* Co2 Hf2 Na5 O24 Tl1 V6 (C2, No. 5): r2SCAN calculated density 4.68 g cm⁻³
* Pt1 Rh1 Si2 (P2$_1$/m, No. 11): r2SCAN calculated density 10.20 g cm⁻³, E$_{hull}$ (compound itself excluded from the hull) -34 meV atom⁻¹, cohesive energy E$_c$ 5.94 eV/atom, DOS at E$_F$ 0.14 per eV per atom
* O1 Ta3 V1 (Cm, No. 8): r2SCAN calculated density 13.90 g cm⁻³, E$_{hull}$ (compound itself excluded from the hull) 95 meV atom⁻¹, cohesive energy E$_c$ 7.11 eV/atom, DOS at E$_F$ 0.44 per eV per atom
* Ta7Se2S (P4/nmm): r²SCAN+rVV10 calculated density 13.28 g cm⁻³, E$_{hull}$ (compound itself excluded from the hull) 21 meV atom⁻¹, cohesive energy E$_c$ 7.22 eV/atom, DOS at E$_F$ 0.59 per eV per atom
* Ag1 Cs2 S4 V1 (Fddd, No. 70): r2SCAN calculated density 3.63 g cm⁻³, E$_{hull}$ (compound itself excluded from the hull) -45 meV atom⁻¹, cohesive energy E$_c$ 3.76 eV/atom
* La1 Nd2 O4 (R$\bar{3}$m, No. 166): r2SCAN calculated density 7.21 g cm⁻³, E$_{hull}$ (compound itself excluded from the hull) 93 meV atom⁻¹, DOS at E$_F$ 0.28 per eV per atom
* Cr2 Mg3 O8 (Cmce, No. 64): r²SCAN+U calculated density 3.58 g cm⁻³, E$_{hull}$ (compound itself excluded from the hull) 85 meV atom⁻¹
* FeGaCrO4 (Imma): r²SCAN+U calculated density 5.41 g cm⁻³, E$_{hull}$ (compound itself excluded from the hull) 2 meV atom⁻¹
* Pd1 Ta3 (P4/nmm, No. 129): r2SCAN calculated density 15.68 g cm⁻³, cohesive energy E$_c$ 7.19 eV/atom, DOS at E$_F$ 0.988 per eV per atom
* CaPt6Hg3B2 (P6/mmm): r2SCAN calculated density 14.76 g cm⁻³, E$_{hull}$ (compound itself excluded from the hull) 4 meV atom⁻¹, cohesive energy E$_c$ 4.65 eV/atom, DOS at E$_F$ 0.17 per eV per atom
* Co1 Fe5 Pd1 V1 (P4/mmm, No. 123): r2SCAN calculated density 8.29 g cm⁻³, E$_{hull}$ (compound itself excluded from the hull) 57 meV atom⁻¹, cohesive energy E$_c$ 4.70 eV/atom, DOS at E$_F$ 0.47 per eV per atom
* La1 Pt1 (Pnma, No. 62): r2SCAN calculated density 10.99 g cm⁻³, E$_{hull}$ (compound itself excluded from the hull) -73 meV atom⁻¹, cohesive energy E$_c$ 6.07 eV/atom, DOS at E$_F$ 0.55 per eV per atom
* Ca3 Ge1 O5 (P4/ncc, No. 130): r²SCAN+rVV10 calculated density 3.58 g cm⁻³, E$_{hull}$ (compound itself excluded from the hull) 38 meV atom⁻¹, cohesive energy E$_c$ 5.68 eV/atom; vs experimental value: Ca3 Ge1 O5 (triclinic, P-1): density 3.55 g/cm³
* Au2 C6 Si2 Ti9 (R$\bar{3}$m, No. 166): r2SCAN calculated density 6.65 g cm⁻³, E$_{hull}$ (compound itself excluded from the hull) -2 meV atom⁻¹, cohesive energy E$_c$ 6.35 eV/atom, DOS at E$_F$ 0.41 per eV per atom
* Cs1 S1 Se1 (P$\bar{1}$, No. 2): r²SCAN+rVV10 calculated density 3.84 g cm⁻³, E$_{hull}$ (compound itself excluded from the hull) 49 meV atom⁻¹, cohesive energy E$_c$ 3.01 eV/atom
* B5C3N4 (R-3m): r2SCAN calculated density 2.10 g cm⁻³, E$_{hull}$ (compound itself excluded from the hull) 84 meV atom⁻¹, cohesive energy E$_c$ 6.93 eV/atom
* Mg9 Sn1 Te20 Zn10 (I$\bar{4}$, No. 82): r2SCAN calculated density 4.65 g cm⁻³, E$_{hull}$ (compound itself excluded from the hull) 39 meV atom⁻¹, cohesive energy E$_c$ 2.71 eV/atom
* Al1 B2 O6 Y1 (Ibam, No. 72): r2SCAN calculated density 3.59 g cm⁻³, E$_{hull}$ (compound itself excluded from the hull) 73 meV atom⁻¹, cohesive energy E$_c$ 6.82 eV/atom
* Al1 Pt5 Th1 (P4/mmm, No. 123): r2SCAN calculated density 16.57 g cm⁻³, E$_{hull}$ (compound itself excluded from the hull) 35 meV atom⁻¹, cohesive energy E$_c$ 6.41 eV/atom, DOS at E$_F$ 0.19 per eV per atom
* Ca14 H4 O39 Ti13 (Pm, No. 6): r²SCAN+U calculated density 3.83 g cm⁻³, E$_{hull}$ (compound itself excluded from the hull) 33 meV atom⁻¹
* In2GaN3 (P61): r2SCAN calculated density 6.73 g cm⁻³, E$_{hull}$ (compound itself excluded from the hull) 27 meV atom⁻¹, cohesive energy E$_c$ 3.92 eV/atom
* Sr2Pt6Si (R-3m): r2SCAN calculated density 13.68 g cm⁻³, E$_{hull}$ (compound itself excluded from the hull) 60 meV atom⁻¹, cohesive energy E$_c$ 5.53 eV/atom, DOS at E$_F$ 0.33 per eV per atom
* As3 Na1 O12 Th2 (Cc, No. 9): r2SCAN calculated density 5.80 g cm⁻³, E$_{hull}$ (compound itself excluded from the hull) -30 meV atom⁻¹, cohesive energy E$_c$ 5.52 eV/atom
* Bi1 Ca1 Pr2 Pt2 Y2 (I$\bar{4}$2m, No. 121): r2SCAN calculated density 8.23 g cm⁻³, DOS at E$_F$ 0.882 per eV per atom